Computed values

We ran r2SCAN on In₃Al₃P₅Sb [P3m1] and found that its heat of formation is -0.43 eV atom⁻¹.
When Ga2Al3N3P2 [R3m] is calculated with SCAN (remark: doubtful: it includes the strain energy of another functional's geometry), the heat of formation is -0.70 eV atom⁻¹.
We ran LDA on PbSi4C [P3m1] and found that its heat of formation is 0.29 eV atom⁻¹.
We ran PBEsol on Pt₅Ag [Cmmm] and found that its heat of formation is 0.02 eV atom⁻¹.
When Sc₅TiRu₈In₂ [P2/m] is calculated with HSE06, the heat of formation is -0.62 eV atom⁻¹.
When SrFeRhAs2 [C2] is calculated with PBEsol (remark: doubtful: it relaxed to a cell whose proportions differ from the given one's by over 8%), the heat of formation is -0.72 eV atom⁻¹.
When Fe₅Ga [P-3m1] is calculated with r2SCAN, the heat of formation is -0.10 eV atom⁻¹.
We ran TM on SnTa2S2Se4 [P3m1] (remark: doubtful: it includes the strain energy of another functional's geometry) and found that its heat of formation is -0.66 eV atom⁻¹.
When ordered Mg₀.₅Zn₀.₅Sc₂Ag [R-3m] is calculated with r2SCAN, the heat of formation is -0.25 eV atom⁻¹.
We ran SevenNet-0 (machine-learned potential) on Li₂YScS₄ [P2/m] and found that its heat of formation is -1.81 eV atom⁻¹.
When silver vanadium trioxide [R-3] is calculated with HSE06, the heat of formation is -1.72 eV atom⁻¹.
We ran MACE-MPA-0 (machine-learned potential) on ordered Mg₀.₂Cd₀.₈Se₀.₄Te₀.₆ [R3m] and found that its heat of formation is -0.62 eV atom⁻¹.